DFT results

Crystal	Space group	System	Theory	Remark	Result
3C-SiC	F-43m	interstitial H, in its lowest form at each charge	r2SCAN meta-GGA	not checked against measurements	elastic dipole P at charge -1, Fermi level at the valence band maximum, with P_ij = P δ_ij (positive for expansion of the host) 3.4 eV
bare Ir(111) surface	-	C atom (bonded to 3 H, and to Ir of the surface) of intact adsorbed CH3, adsorbed at an areal density of 0.98/nm²	PBEsol ΔSCF on r²SCAN+rVV10 geometries	not checked against measurements	work-function-corrected C 1s binding energy shift vs. C with 4 bonded H neighbours in CH₄ vapour (Φ of the adsorbate-free surface added) -2.55 eV
amorphous In-Ga oxide (In:Ga = 1:1)	-	In atom (bonded to 5 O; 3.52 Å from the defect) at an O vacancy (charge 0; the missing O was bonded to 3 In; nearest metals In at 1.7 Å, In at 1.9 Å, In at 2.6 Å, Ga at 3.4 Å and Ga at 3.5 Å)	r2SCAN meta-GGA	not checked against measurements; a learned potential made the glass; with the core hole its sign may differ	ΔE_B(In 1s, initial state) with respect to the pristine-film In average 0.08 eV; initial-state chemical shift of the In 1s XPS binding energy from the same atom's defect-free value 0.01 eV
bare (110) face of GaAs	-	O atom (in O2; bonded to O, and to As of the surface) of reacted O3 (split into O2 (on As and Ga) and O (on Ga)), adsorbed at an areal density of 0.74/nm²	r²SCAN+rVV10	other products may be lower	oxygen–oxygen bond length 1.50 Å; length of the O-As bond to the substrate 1.87 Å; z − z(top heavy atom of the adsorbate-free surface) 2.0 Å
the reaction Ni(acac)2* → Ni(CH3C(O)CC(CH3)O)(acac)* + H* on Al/Ni-terminated NiAl(110) precovered with 2.4 CH3 per nm²	-	1.64 nm² cell, acac: acetylacetonate	harmonic transition-state theory on optB88-vdW//rev-vdW-DF2	the same calculation in rev-vdW-DF2 missed its lab check on clean surfaces' barriers; any barrier to entering the layer is left out; may be too fast, as any rise to the separated fragments isn't counted	log₁₀ of the reaction probability per gas-surface collision at 300 °C, without blocking by the layer -6.0
isolated F⁰–Au⁰ atom pair	-	lowest unrestricted SCF solution located	scalar-relativistic r²SCAN	-	expectation value of the S² operator with the atoms 1.2 Å apart 0.00; expectation value of the S² operator with the atoms 1.3 Å apart 0.00; expectation value of the S² operator with the atoms 1.4 Å apart 0.00; expectation value of the S² operator with the atoms 1.5 Å apart 0.00; expectation value of the S² operator with the atoms 1.6 Å apart 0.00; expectation value of the S² operator with the atoms 1.8 Å apart 0.00
aqueous cleavage of the Si-N bond of Si(SiH3)(NH2)2-NHSiH3 (a cluster model of silicon-rich nitride) by water	-	in neat water with 3 additional explicit waters, associative route	PBE0-D3(BJ)/SMD//B3LYP-D4	this method missed its lab check; ωB97M-V's Si-N barriers are far below those from measured etch rates	activation free energy at 25 °C (largest rise from the reactants or any earlier minimum) 67.4 kJ mol⁻¹; common logarithm of the transition-state theory (TST) rate per bond per second in pure water at 25 °C 1.0
a-In-Zn-O (cation ratio In:Zn = 1:2)	-	In atom (with a share of the trapped electrons; neighbours O at 2.15, 2.21, 2.24 and 2.62 Å; nearest metal Zn at 2.62 Å; 3.01 Å from the defect) at interstitial H (charge -1; as a hydroxyl; nearest metals Zn at 2.3 Å, Zn at 2.6 Å, Zn at 2.6 Å, Zn at 2.6 Å and Zn at 2.7 Å)	r²SCAN ΔSCF	not checked against measurements; a learned potential made the glass; it may ionize in a larger cell; metals trap two of the electrons, and in HSE06 such forms are almost never as stable as charge +1; without the cell's charged background, about 0.2 eV higher per unit of positive charge	In 3d core-level binding energy shift relative to the In average in the defect-free film -0.34 eV
gaseous SeHI⁻	-	doublet, anion of: hydridoiodoselenium	ωB97X-D3(BJ)	-	Hirshfeld charge on Se -0.41 e; Hirshfeld charge on H -0.01 e; Hirshfeld charge on I -0.58 e; spin population (Hirshfeld) of the selenium atom 0.58; spin population (Hirshfeld) of the hydrogen atom 0.01; spin population (Hirshfeld) of the iodine atom 0.41
dangling bond of Ge3≡Ge• type near the Ge(111)/GeO₂ interface	-	1.0 angstroms inside the germanium from interface 1	r2SCAN meta-GGA	one site in one model; the same calculation in HSE06 failed its lab check on Si and SiC	effective U for charge state 0 0.36 eV
crystalline Si₃Ge (P-4m2) with 7.5×10²⁰ cm⁻³ of N impurities at 2.08% Si-site occupancy	-	ordered alloy, periodic array of neutral dopants, site beside 4 Si, at the undoped r2SCAN lattice, site symmetry m, no spin-orbit coupling	TASK on r²SCAN geometries	not checked against measurements; other states lie between the host-like edges	calculated bandgap shift upon doping, measured between the host-like band edges 0.071 eV
hcp Ru	P63/mmc	Co on Ru's site	DFT (PBEsol)	this method missed its lab check	algebraically smallest eigenvalue of P_ij, the elastic dipole tensor (positive if the crystal expands) -6.6 eV; P_2, elastic dipole tensor eigenvalue with P_1 ≤ P_2 ≤ P_3 (positive for expansion) -6.1 eV; maximum eigenvalue of the elastic dipole tensor P_ij (positive = expansive) -6.1 eV
bare Cu(110)	-	reaction Hf(NMe2)4 → Hf(NMe2)3* + NMe2* (Hf(NMe2)4 = tetrakis(dimethylamido)hafnium) at a full inhibitor layer of butanethiol (bound by BuSH → C4H9S* + ½ H2; 5.6 per nm²), 1.08 nm² cell, gas at 10 Pa	transition-state theory on optB88-vdW//r²SCAN+rVV10	not checked against measurements; a surface atom is drawn up, over an unknown barrier; from a constrained structure, not a true saddle; the inhibitors move aside, over an unknown barrier; with estimated vibrations	log10(k/s⁻¹) from the adsorbed state at 250 °C -30.5
reaction Mo((CH3)3CNH)(NH2)* + H* → Mo(NH2)* + (CH3)3CNH2* on Mo/N-terminated β-Mo2N(001)	-	-	optB88-vdW//rev-vdW-DF2	the same calculation in rev-vdW-DF2 missed its lab check; the program warned about an electronic state; only an estimate, as no saddle converged	ΔE‡ from the separately adsorbed reactants 1.83 eV
magnesium oxide	Fm-3m	recoiling O atom, E_PKA = 20.6 eV, one run, T = 0 K, 184 atoms, CN = 6 (Mg), initial velocity ≈3° off [110] and 44° off the PKA→bonded neighbor vector, impact parameter b = 0.2 Å to O 3.0 Å ahead	r²SCAN molecular dynamics	-	PKA kinetic energy at t = 2.87 fs 19.25 eV; PKA kinetic energy at t = 3.61 fs 18.43 eV; PKA kinetic energy at t = 5.95 fs 14.70 eV; PKA kinetic energy at t = 8.65 fs 9.82 eV; PKA kinetic energy at t = 13.38 fs 4.83 eV; PKA kinetic energy at t = 18.23 fs 2.79 eV
reaction between surface-bound Ta(NH₂)F₄ and one hydrogen adatom to give Ta(NH₂)F₃ and HF, both adsorbed, on the N-terminated (10-11) face of epsilon-phase TaN	-	-	rev-vdW-DF2	this method missed its lab check; a reactant or product has no intact minimum	ΔE‡ from the separately adsorbed reactants 2.35 eV
post-reaction complex of the silylation Rh(CH₂CHCH₂)₃ + SiHCl₃ → Rh(CH₂CHCH₂)₂(SiCl₃) + CH₃CHCH₂ in the gas phase	-	S = 0	ωB97X-D3(BJ)	-	H–C distance (bond formed in the reaction) 1.10 Å; Mayer bond index of the H-C bond that the reaction creates 0.95
reaction of Si(SiH₃)F₂-SiH₃ with H₂O₂/HF in water (Si-Si bond oxidation, silicon cluster model)	-	3 additional explicit water molecules, 1 M preassociated etchant, stepwise oxidation	PBE0-D3(BJ)/SMD//B3LYP-D4	this method missed its lab check; the change with temperature is unreliable	per-bond log10 TST rate (rate in s⁻¹) for 1 M preassociated etchant at T = 80 °C 3.1
Co(cyclo[C(CHCH3)CHCHCHCH])(EtCp) adsorbed on Al/Co-terminated CoAl(110)	-	-	r²SCAN+rVV10//rev-vdW-DF2	the same calculation in rev-vdW-DF2 missed its lab check; the slab's lower magnetic state isn't used	formation energy w.r.t. Co(s) + CH₄(g) + H₂(g) 14.42 eV
a-In-Ga-O (cation ratio In:Ga = 1:2)	-	Ga atom (neighbours O at 1.83, 1.86, 1.89 and 1.98 Å; H at 2.11 Å; nearest metal Ga at 3.08 Å; 2.11 Å from the defect) at interstitial H (charge 0; as H on metal; nearest metals Ga at 2.1 Å, Ga at 2.5 Å, In at 2.5 Å, Ga at 2.6 Å and Ga at 3.1 Å)	r2SCAN meta-GGA	a learned potential made the glass; this form is never the stable one in HSE06	l = 0 component of the spin population in the atom's PAW augmentation sphere -0.007 electrons; p component of the local spin magnetization in the PAW sphere -0.004 electrons; d component of the site-projected spin magnetisation (PAW sphere) 0.009 electrons
Y-substituted GaN in the layered hexagonal phase, kept flat, with Y at 16.7% cation-site occupancy	-	lattice-matched in plane to wurtzite (0001), biaxially strained by -3%, one SQS supercell (Ga₄₀Y₈N₄₈)	r²SCAN+rVV10	not checked against measurements	cell length a 3.186 Å; c-axis lattice parameter 5.775 Å
electron-impact dissociative attachment of IrI(CO)₂ gas forming Ir(CO)₂ and I⁻	-	-	r²SCAN-D4//ωB97X-D3(BJ)	not checked against measurements	thermochemical threshold E_th(0 K) 0.03 eV
amorphous In-Ga-Zn oxide (In:Ga:Zn = 4:2:3)	-	O atom (bonded to 2 In and 2 Ga at 1.89 to 2.42 Å), defect-free, quenched sample 4	HSE06 on r²SCAN geometries	such values missed their lab check; a learned potential made the glass	oxygen-17 quadrupolar coupling C_Q -2.12 MHz
the 180° domain wall on (10-10) in wurtzite Al0.796B0.204N	-	the zigzag inversion boundary IDB*, one random arrangement of 216 sites	LDA on r²SCAN+rVV10 geometries	not checked against measurements	DW energy 255 mJ/m²
amorphous InGaZnO_x (In/Ga/Zn molar ratio 5/1/6)	-	O atom (bonded to 2 In and 2 Zn; 3.47 Å from the defect) at interstitial H (charge +1; as a hydroxyl; nearest metals Zn at 2.3 Å, In at 2.4 Å, In at 2.5 Å, Zn at 2.6 Å and In at 3.0 Å)	HSE06 on r²SCAN geometries	such values missed their lab check; a learned potential made the glass	oxygen-17 quadrupolar coupling C_Q -3.75 MHz
amorphous InGaZnO_x (In/Ga/Zn molar ratio 2/1/1)	-	Ga atom (bonded to 6 O; 2.52 Å from the defect) at interstitial H (charge +1; as a hydroxyl; nearest metals Ga at 2.3 Å, In at 2.4 Å, Ga at 2.5 Å, Ga at 2.8 Å and In at 3.0 Å)	LAK on r²SCAN geometries	such values missed their lab check; a learned potential made the glass	C_Q (e²qQ/h) of ⁷¹Ga 12.4 MHz
C on B's site beside an adatom of H in free-standing monolayer h-BN	-	-	r²SCAN+rVV10	the carrier is lower when delocalised; one charge is never the lowest in HSE06 (negative U); the conduction band edge is a weakly bound state; such values missed their lab check	(+/0) defect level below the bottom of the conduction band 6.21 eV
gaseous W(NtBu)	-	name: (tert-butylimido)tungsten	PBE0-D3(BJ)//ωB97X-D3(BJ)	the singlet is spin-contaminated, so the true gap is probably about twice this	triplet-to-singlet electronic energy change 0.32 eV
quartz (silica)	P3₂21	carbon replacing silicon (C_Si), spin-polarized, total moment 1 μB at charge state +1 and 0 μB at charge state 0	r2SCAN meta-GGA	-	configuration-coordinate difference ΔQ between the q = +1 and q = 0 equilibrium geometries 5.87 amu^½ Å; maximum displacement of any atom between the q = +1 and q = 0 geometries 0.76 Å
the gas-phase dissociative electron attachment e⁻ + TMDSO → (CH3)2SiHOSiH(CH2)CH3⁻ + H	-	parent molecule: 1,1,3,3-tetramethyldisiloxane	CCSD(T)//ωB97X-D3(BJ)	not checked against measurements	thermochemical threshold E_th(0 K) 2.93 eV
step in which adsorbed CHCHCHCCHC and adsorbed O react to give adsorbed CCHCHCCHC and adsorbed OH on Rh(111)	-	-	optB88-vdW//rev-vdW-DF2	the same calculation in rev-vdW-DF2 missed its lab check	ΔE‡ from the separately adsorbed reactants 1.40 eV
the reaction Al(N(CH3)2)3Br* → Al(N(CH3)2)3* + Br* on Al-terminated Al3Ti(110)	-	-	RPBE//rev-vdW-DF2	-	forward activation barrier from the adsorbed reactant 0.51 eV